compound & functional & remark & ΔE$_{rxn}$ (species adsorbed separately) [eV] \\
\hline
surface reaction CH$_{3}$CH(CH$_{3}$)NCHCHNH_ads → CH$_{3}$CH(CH$_{3}$)NCHCHN_ads + H_ads on NiSi(111), Ni/Si termination & RPBE//rev-vdW-DF2 & not checked against measurements; the surface itself rearranges & -0.04 \\